DFT results

| Crystal | System | Method | Remark | Net Nb growth per cycle (200 °C) [atoms/nm²] | Net Si growth per cycle (200 °C) [atoms/nm²] |
|---|---|---|---|---|---|
| thermal NbSi<sub>2</sub> ALD on Si-terminated NbSi<sub>2</sub>(10-12) with Nb(N(CH<sub>3</sub>)<sub>2</sub>)5 as the niobium precursor and SiH<sub>4</sub> as the subsequent co-reactant | doses: 10 Pa for 2 s then 100 Pa for 10 s, with 5 s purges | a mean-field microkinetic model on rev-vdW-DF2 (worse than guessing on published processes) | this model missed its lab check; growth from the precursor alone may be false; the model has no sink for the precursor's carbon, so any that stays limits growth; saturation is unsure, as dense layers rebuild the surface; no growth of NbSi2, with solid SiC favoured; that may be false, as this functional puts deposition too far uphill | 0.00 | 0.00 |